DFT results

| Formula | Symmetry | Case | Functional | Remark | Result | expt. |
|---|---|---|---|---|---|---|
| CsPaAs2 | R-3m, #166 | - | r2SCAN+rVV10 | - | cell volume per atom 33 Å³/atom | - |
| Co2Ni5Ga4Sb4 | R3m | - | r2SCAN+rVV10 | - | shear modulus G 69 GPa; Young's modulus E 177 GPa | - |
| PoO(TeO3) | C2/c, #15 | - | HSE06 hybrid DFT | - | HSE06 Fermi surface complexity factor for electrons 3.7; HSE06 electron effective mass along the lightest direction 0.33 mₑ; effective mass m* of electrons along the axis of largest mass from the HSE06 hybrid functional 1.75 mₑ; min[E_CB2(k) − E_CB1(k)] for k near the CBM (HSE06) 0.28 eV; assured Fermi surface complexity factor for electrons from HSE06 2.4; assured DOS mass md* for electrons from HSE06 1.08 mₑ | - |
| ThRh2Ge2 | I4/mmm | - | HSE06 hybrid DFT | - | cell volume per atom 18 Å³/atom | - |
| CsSc4RuS4 | R-3m | - | r2SCAN meta-GGA | - | computed band gap 0.0 eV | - |
| Ni7Si2 | P-31m | - | r2SCAN meta-GGA | - | mean formation energy of a set of vacancies 1.27 eV | - |
| GaCrO4 | Cmcm, #63 | - | HSE06 hybrid DFT | - | computed direct band gap 2.21 eV; crystal density 4.59 g/cm³; E_hull (compound itself excluded from the hull) 176 meV per atom | - |
| Ba3Ta3O10 | Cmmm | - | r2SCAN meta-GGA | - | surface energy for the energetically favored orientation and termination 0.23 J/m² | - |
| Mn2C | P-31m, #162 | - | r2SCAN meta-GGA | - | largest site-resolved magnetic moment 2.54 Bohr magnetons; magnetic polarization J 1.97 T; abs(P(EF)) 39 %; energy by which FM order is favored over the best competing order 45 meV per magnetic atom | - |
| Zn4PSeSCl(010) surface | Pc, #7 | - | r2SCAN meta-GGA | - | E_surf 0.4 J/m² | - |
| WMoSe2S2(10-13) surface | P3m1, #156 | - | r2SCAN+rVV10 | may be polar | E_surf 1.2 J/m² | - |
| LiNbO3-type ZnTiO3 | R3c | - | r2SCAN+U | - | computed direct band gap 3.39 eV | ZnTiO3 (R-3): band gap 3.1 eV |
| IrSiTe | Fdd2, #43 | - | r2SCAN+rVV10 | - | shear modulus G 96 GPa; Young's modulus E 238 GPa | - |
| TiTaCN | P63mc | (20-21) surface | r2SCAN meta-GGA | - | E_surf 2.5 J/m² | - |
| Nd7B8C8Te2SeS2 | P1, #1 | - | r2SCAN+rVV10 | - | Wulff shape elongation 1; flatness of the crystal's equilibrium form 4.39; dominant facet family's share of the equilibrium crystal shape (ECS) area 63 %; average surface energy of the equilibrium crystal shape 0.69 J/m²; ΔEf (5 nm particle) -0.831 eV/atom; sphericity Ψ of the equilibrium particle shape 0.65 | - |
| Mn3Si2O(PO4)6 | P-31c, #163 | - | r2SCAN+U | - | bulk modulus B 74 GPa | - |
| Pd2Th5O12 | Cmmm, #65 | - | r2SCAN meta-GGA | - | crystal density 9.65 g/cm³; E_hull (compound itself excluded from the hull) 79 meV per atom; cohesive energy of the solid 7.14 eV/atom | - |
| HfTe | P4/nmm, #129 | - | r2SCAN+D4 | - | crystal density 10.08 g/cm³; E_hull (compound itself excluded from the hull) 19 meV per atom; density of states at the Fermi level 0.54 per eV per atom | - |
| ZrNbRu2 | Fm-3m, #225 | - | r2SCAN meta-GGA | the magnetic order is undecided | total magnetic moment per atom 0.1 Bohr magnetons per atom | - |
| half-Heusler LiInSn | F-43m | - | r2SCAN meta-GGA | - | formation energy per atom -0.3 eV/atom | - |
| Cs2MnSe2 | P4_2/m, #84 | - | HSE06 hybrid DFT | - | computed direct band gap 2.79 eV | - |
| CaPb2O2Br2 | C2/m, #12 | - | r2SCAN meta-GGA | - | formation energy per atom -1.8 eV/atom | - |
| Zr24IrO47 | P1, #1 | - | r2SCAN meta-GGA | - | bulk modulus B 208 GPa | - |
| KCuBeTiSe3S | Ama2, #40 | - | r2SCAN meta-GGA | - | formation energy per atom -1.1 eV/atom | - |